CsCl-type GdCd in Pm-3m, (110) surface, 21.0 Å film | GGA-PBEsol | mean distance to the nearest neighbour 3.193 Å | distance between the film's outermost nuclei 18.40 Å | shortest distance between two atoms 3.175 Å
Ga₃Se₂S in Cm, no. 8, sheet, 2 layers | PBE+D3(BJ) | mean distance to the nearest neighbour 2.427 Å | height between the outermost atoms 12.79 Å | mean spacing of the layers 7.896 Å
beta-Sn₃N₄ (0001) surface, 8.6 Å film | r²SCAN | mean distance to the nearest neighbour 2.010 Å | distance between the film's outermost nuclei 7.604 Å | shortest distance between two atoms 1.951 Å
ferroelectric LiTaO3 in R3c, (11-20) surface, 10.4 Å film | GGA-PBE | mean distance to the nearest neighbour 1.906 Å | distance between the film's outermost nuclei 9.832 Å | shortest distance between two atoms 1.803 Å